Task: estimate the LAK result for Ge1 Pb1 Si1 Sn1 (I2$_{1}$2$_{1}$2$_{1}$) (remark: doubtful: it includes the strain energy of another functional's geometry).
Answer: energy of mixing from Sn2GeSi and Pb2GeSi in the I212121 structure -2.829 meV/atom